Calculated properties

With GW (G₀W₀@r2SCAN), we obtain for MgP4 (P21/c) a calculated band gap of 1.37 eV.
With r2SCAN+U, we obtain for orthorhombic Na2CoF4 (Pbam, No. 55) an electron DOS mass mde of 24 m₀, a NC (300 K) of 2.9e+21 cm^-3, a ΔE to next CB (same spin) of 0.92 eV, a hole effective mass mh* of 31 m₀, a DOS effective mass m*_DOS (holes) of 17 m₀ and a NV (300 K) of 1.7e+21 cm^-3.
With r2SCAN+rVV10, we obtain for tetragonal CdSnBi2 (I-42d, No. 122) a volume of 37.5 A^3/atom.
Calculations on C17H19ClN2O (P-1) with r2SCAN+rVV10 yield a me* of 11.00 m₀.
Calculations on orthorhombic TiNi2Cu (Pmmn, No. 59) with r2SCAN meta-GGA yield an unscreened plasma frequency of 4.20 eV, a r.m.s. Fermi speed of 3.97 ×10⁵ m/s, a product of resistivity and mean free path of 11.8 ×10⁻¹⁶ Ω m², a minimum plasma frequency of 3.08 eV, a highest plasma frequency ωp in any direction of 4.81 eV and a resistivity–mean free path product along the best axis of 9.27 ×10⁻¹⁶ Ω m².
Calculations on tetragonal Sr2PdPt4Ge3 (P-4m2, No. 115) with r2SCAN meta-GGA yield a color coordinate L* of 78, a redness (a*) of -2, a yellowness (b*) of 9 and a chroma C* of 10.
Calculations on triclinic Ba13Ca2 (P-1, No. 2) with r2SCAN meta-GGA yield a mean net atomic charge of Ba from Bader analysis of 0.16 e and a mean net atomic charge of Ca from Bader analysis of -1.05 e.
Calculations on K2NaMnO4 (Fddd) with r2SCAN+U yield an average Bader volume of K of 19.4 Å³, an average Bader volume of Na of 8.3 Å³, an average Bader volume of Mn of 7.7 Å³ and an average Bader volume of O of 17.4 Å³.
With r2SCAN meta-GGA, we obtain for tetragonal NbPt8 (I4/mmm, No. 139) a calculated band gap including spin-orbit coupling of 0.00 eV.
With r2SCAN+rVV10, we obtain for monoclinic Na3TlPa2Te6 (C2/m, No. 12) a Pa spin moment magnitude (with SOC) of 0.94 μ_B.
Calculations on CaPbHgCl6 (P-31c) with r2SCAN+rVV10 yield a Ca-site Vzz of 0.32 ×10²¹ V/m², a (Vxx − Vyy)/Vzz at the Ca site of 0.00, an unsigned quadrupole coupling constant (QCC) of Ca of 0.317 MHz, a max. NQR freq. (Ca) of 0.068 MHz, a Pb-site Vzz of 1.41 ×10²¹ V/m² and a (Vxx − Vyy)/Vzz at the Pb site of 0.00.
With r2SCAN meta-GGA, we obtain for orthorhombic Li4Ba2SrAs4 (Immm, No. 71) an effective electron mass in the b direction of 0.18 m₀, an effective electron mass in the a direction of 1.1 m₀ and a conduction-band effective mass along c of 10 m₀.
With r2SCAN meta-GGA, we obtain for Pd2PtCu9 (P4/mmm) a density of states at the Fermi level with spin-orbit coupling of 0.39 per eV per atom.
Calculations on Rb2TlNpF8 (I-4m2) with r2SCAN meta-GGA yield a distance to the convex hull of 33 meV per atom, an atomisation energy per atom of 4.44 eV atom⁻¹, a ρ_calc of 5.56 g cm⁻³ and a formation energy with SOC of -3.192 eV atom⁻¹.
Calculations on tetragonal Ni14GeSb (P4/mmm, No. 123) with r2SCAN meta-GGA yield an electronic density of states at the Fermi level N(EF) of 1.02 per eV per atom.
Calculations on monoclinic LaHoS3 (P21/m, No. 11) with r2SCAN meta-GGA yield a closest Ho–S contact distance of 2.63 Å and a closest La–S contact distance of 2.87 Å.